Simulation summary

Task: estimate the r2SCAN+rVV10//rev-vdW-DF2 result for the step from cyclo[C(CH₂CH₂)CH(O)CHCHCHCH]* and O* (initial state) to cyclo[C(CHCH₂)CH(O)CHCHCHCH]* and OH* (final state) on the Ru(101̄5) facet (remark: the same calculation in rev-vdW-DF2 missed its lab check; a lower path, on which other bonds change too, may exist).
Answer: barrier height from the separately adsorbed reactants 1.78 eV